- HI on the Al/Cu-terminated (101) facet of the θ phase of CuAl2: rev-vdW-DF2 (remark: some starts fell apart, so it may be short-lived) intra-adsorbate I–H bond length 1.65 Å